First-principles data

At the r2SCAN+D3(BJ) level, Sn3SSe5 in R3 (+2.4% shear strain between [1-100] and [11-20]) shows a mean nearest-neighbour distance of 2.646 Å, a minimum distance from Se to its nearest neighbors of 2.678 Å and a distance from selenium to the furthest atom in its first coordination sphere of 2.733 Å.
According to r2SCAN+D3(BJ), Zr2SSeTe2 in P3m1, no. 156 (+1% uniaxial strain along [11-20], other dimensions held) has a mean nearest-neighbour distance of 2.717 Å, a minimum distance from Zr to its nearest neighbors of 2.564 Å and a distance from zirconium to the furthest atom in its first coordination sphere of 2.912 Å.